Compound, System, Theory, Remark, Result
gaseous SbHCl⁻, "singlet, anion of: chlorohydridoantimony", ωB97X-D3(BJ), -, zero-point energy 0.173 eV
a shorted capacitor of polar (Pca21) Hf0.5Zr0.5O2 (001) between W(110) electrodes, "8 cation planes thick, ordered alloy, bcc W strained to fit the film, abrupt single-domain model, polarization counted from cubic fluorite, with 1/2 O added and 1/2 H added for each outermost cation at its top interface, polarized away from the top interface", r²SCAN+rVV10, the same calculation in HSE06 missed its lab check, electron barrier (interface that the polarization points away from) 1.68 eV; electron barrier (interface that the polarization points toward) 1.89 eV; hole barrier (interface that the polarization points away from) 2.92 eV; hole barrier (interface that the polarization points toward) 2.72 eV